Simulation summary

- K2PbSeTe (P2_1/m, no. 11): AK13 calculated largest gap near EF 1.716 eV, calculated ε(lowest unoccupied) − ε(highest occupied) 1.716 eV